Calculated properties

Compound & Symmetry & Case & Theory & Remark & Result \\
\hline
Co(0001) with a terrace F density of 4.8 per nm² & - & etch step *CoF + *F → CoF2(g) (the Co is an adatom, and takes F from the terrace), 0.84 nm² cell & r²SCAN+rVV10 & not checked against measurements & activation barrier (from the start of the path) 0.48 eV; reverse barrier (from the adsorbed products) 0.30 eV \\
amorphous mixed oxide of indium, gallium and zinc in the atomic proportions 4:2:3 & - & O atom (bonded to 1 In, 1 Ga and 1 Zn at 1.80 to 2.14 Å), defect-free, quenched sample 1 & r²SCAN & such values missed their lab check; a learned potential made the glass & quadrupole coupling C_Q of ¹⁷O -3.40 MHz; field-gradient asymmetry η 0.71 \\
methylated silica glass (SiCOH) with three Si atoms for every two methyl groups (simulation cell Si₂₇C₁₈O₄₅H₅₄) & - & reaction Si-O + H2S → Si-SH + H-O of one molecule with one Si-O bond, at one 1.63 Å bond picked for a low transition state, with the attacked Si bonded to 4 O, and the leaving O to 2 Si at an angle of 126° to the bond & rev-vdW-DF2 on r²SCAN+rVV10 geometries & not checked against measurements; the glass is a bond-switching model & energy of the molecule beside the bond before it reacts (relative to the free gas and the empty glass) -0.32 eV \\
a-InGaZnO₄ (low density, 4.75 g/cc) & - & O atom (neighbours Zn at 1.90 Å (which has 5 O), In at 2.01 Å (4 O), In at 2.03 Å (5 O)), defect-free, quenched sample 2, 1 eV broadening, energy scale calibrated to ZnO's measured peak & r²SCAN with a full core hole & such values missed their lab check; a learned potential made the glass & onset of the O K-edge absorption (where the cross-section reaches 0.25 Mb) 531.14 eV; centroid of the O K-edge absorption (over 528 to 548 eV) 538.33 eV; peak energy of the O K-edge absorption (1st of 3 peaks) 535.0 eV; peak energy of the O K-edge absorption (2nd of 3 peaks) 537.1 eV; peak energy of the O K-edge absorption (3rd of 3 peaks) 538.9 eV \\
SiHCl₃* → SiCl₃* + H* on the Si-terminated CoSi₂(111) surface & - & - & rev-vdW-DF2 & - & Si-H distance in the transition state (breaking bond) 1.65 Å; magnitude of the transition state's imaginary frequency (rigid slab) 365 cm-1; net Bader charge on the adsorbate in the transition state -0.19 e; zero-point correction to the forward barrier -0.09 eV \\
CH₃NH₂ dissociation into CH₃ and NH₂ on the Si-terminated (011) surface of PtSi (lattice axes b < a < c) & - & - & harmonic transition-state theory on r²SCAN+rVV10//rev-vdW-DF2 & the same calculation in rev-vdW-DF2 missed its lab check on barriers & log10 of the forward rate constant in s⁻¹ (200 °C) -4.7; log10 of the forward rate constant in s⁻¹ (300 °C) -1.5; log10 of the forward rate constant in s⁻¹ (400 °C) 0.7; log10 of the backward rate constant in s⁻¹ (300 °C, per site at unit coverages) -16.6; log10 of the reaction probability per collision from the gas (300 °C) -3.6 \\
O_i defect in amorphous In-Ga-Zn oxide, cation ratio In:Ga:Zn = 10:1:1 & - & at a site where it rests at charge 0 as a peroxide ion, with O bonded to In at 2.24 Å, Ga at 2.26 Å, In at 2.27 Å, and O bonded to In at 2.14 Å, In at 2.29 Å & DD-PBE0 & a learned potential made the glass; not checked against measurements, and a related check on crystals missed; a single hole may be bound too weakly; one site in one model & effective correlation energy U -0.67 eV \\
monoclinic As₂Se₃ & - & Alᵢ defect & r²SCAN+rVV10 & - & Bader charge of the Al atom (defect charge +3) 2.17 e; Bader charge of the Al atom (defect charge +1) 2.17 e \\
dissociation of adsorbed HCHO into adsorbed HCO and H on the Al/Ir-terminated IrAl(110) surface & - & - & r²SCAN+rVV10//rev-vdW-DF2 & not checked against measurements & reaction energy (each species adsorbed separately) -0.57 eV \\
amorphous mixed oxide of indium, gallium and zinc in the atomic proportions 5:1:6 & - & O atom (neighbours Zn at 1.95 Å (which has 4 O), Zn at 1.98 Å (4 O), Zn at 1.99 Å (3 O), Zn at 2.00 Å (4 O); 2.34 Å from the defect) at an O vacancy (charge 0; the missing O was bonded to 1 In and 3 Zn; nearest metals In at 1.5 Å, Zn at 1.8 Å, Zn at 1.9 Å, Zn at 2.6 Å and Zn at 3.0 Å) & LAK on r²SCAN geometries & such values missed their lab check; a learned potential made the glass & quadrupole coupling C_Q of ¹⁷O -3.30 MHz; field-gradient asymmetry η 0.63 \\
polar orthorhombic (Pca21) ZrO2 with Ca on 9.38% of the cation sites and compensating vacancies on 4.69% of the O sites & - & stress-free, one quasi-random Zr29Ca3O61 cell, single domain, axis 1 the long one and 3 along the polarization as counted from fluorite & r²SCAN+rVV10 & not checked against measurements; the polar phase is strongly distorted & piezoelectric constant e31 -0.39 C/m²; piezoelectric constant e32 -1.03 C/m²; piezoelectric constant e15 0.06 C/m²; piezoelectric constant e24 0.83 C/m² \\
Bi₂Pd₅ & C2/m, no. 12 & r2SCAN structure, axes b < c < a & r²SCAN & - & mean Fermi velocity 5.57 ×10⁵ m/s \\